{"formula": "orthorhombic NiPtGe2", "sg": "Pmn21, #31", "case": "(100) face, thickness t = 7.2 Å", "xc": "r²SCAN+rVV10", "vacuum work function [eV]": 4.85}
{"formula": "tetragonal CuSnO2", "sg": "P4mm, #99", "xc": "PBE+D3(BJ)", "remark": "doubtful", "density of states N(E) averaged over approximately EF ± 0.4 eV [states/eV per atom]": 0.424}
{"formula": "rock-salt TiC", "sg": "Fm-3m, #225", "case": "(001) face, thickness t = 4.3 Å", "xc": "DFT (PBEsol)", "density of states N(E) averaged over approximately EF ± 0.2 eV [states/eV per atom]": 0.215}
{"formula": "ilmenite TiNiO3", "sg": "R-3, #148", "case": "(0001) face, thickness t = 9.0 Å", "xc": "DFT (r2SCAN)", "remark": "not the ground state", "ionisation energy [eV]": 7.69}
{"formula": "rhombohedral ordered AlP0.5As0.5", "sg": "R3m, #160", "case": "(11-20) face, thickness t = 13.8 Å", "xc": "DFT-LDA", "electron affinity χ [eV]": 4.83}
{"formula": "ReCoP", "sg": "Pnma", "case": "(010) surface, 3.8 Å film", "xc": "MACE-MPA-0 (machine-learned potential)", "surface energy [J/m²]": 2.36}
{"formula": "tetragonal GaBaLiP2", "sg": "I-4m2, #119", "xc": "PBE+D3", "remark": "doubtful: it includes the strain energy of another functional's geometry", "E_f [eV/atom]": -0.89}
{"formula": "trigonal ordered W0.5Mo0.5S0.5Te1.5", "sg": "P-3m1, #164", "case": "Bi at the Te position (Bi(Te)) (site 1 of 3), substituted fraction x = 1/18", "xc": "B3LYP", "remark": "doubtful", "net μ_spin per cell [Bohr magnetons]": 0.500, "maximum atom-resolved spin moment [Bohr magnetons]": 0.191}